Simulation summary

Formula	Symmetry	System	Method	Remark	Result
PdPt3S4	P42/m	I substituting for S, 1 in 16	PBEsol+DMFT	-	largest screened d-shell local moment in the paramagnetic phase 0.055 Bohr magnetons; largest equal-time local magnetic moment of any d shell 0.823 Bohr magnetons
cubic MnNi<sub>2</sub>Zn	Fm-3m	cobalt substitutional on nickel (CoNi), 1 out of 16	PBEsol+DMFT	-	largest screened d-shell local moment in the paramagnetic phase 3.448 Bohr magnetons; largest equal-time local magnetic moment of any d shell 3.606 Bohr magnetons
tetragonal Sr<sub>2</sub>TaNbO<sub>6</sub>	P4/mmm	neutral niobium-on-strontium antisite (NbSr), 40 atoms/cell	PBEsol+DMFT	-	largest screened d-shell local moment in the paramagnetic phase 0.505 Bohr magnetons; largest equal-time local magnetic moment of any d shell 1.717 Bohr magnetons
hexagonal SmPdP	P6<sub>3</sub>/mmc	cobalt substitutional on palladium (CoPd), 1 out of 8	PBEsol+DMFT	-	largest screened d-shell local moment in the paramagnetic phase 0.198 Bohr magnetons; largest equal-time local magnetic moment of any d shell 1.412 Bohr magnetons
tetragonal VMoN	P4/nmm	(100) face, 5.8 Å thick film	PBEsol+DMFT	-	largest screened d-shell local moment in the paramagnetic phase 0.429 Bohr magnetons; largest equal-time local magnetic moment of any d shell 1.838 Bohr magnetons; mass enhancement factor 1.325
tetragonal Mg<sub>6</sub>CoNiO<sub>8</sub>	P4/mmm	-	PBEsol+DMFT	-	largest screened d-shell local moment in the paramagnetic phase 2.862 Bohr magnetons; largest equal-time local magnetic moment of any d shell 2.885 Bohr magnetons
tetragonal Hf<sub>2</sub>Zr<sub>2</sub>Ni<sub>3</sub>As<sub>8</sub>	P-4m2	lead substitutional on arsenic (PbAs) (site 4 of 4), Pb doping level: 12.5%	PBEsol+DMFT	-	largest screened d-shell local moment in the paramagnetic phase 0.083 Bohr magnetons; largest equal-time local magnetic moment of any d shell 0.978 Bohr magnetons
rhombohedral CrZrCN	R3m	neutral hydrogen interstitial (H<sub>i</sub>), 28 atoms/cell	PBEsol+DMFT	not the ground state	largest screened d-shell local moment in the paramagnetic phase 2.571 Bohr magnetons; largest equal-time local magnetic moment of any d shell 2.935 Bohr magnetons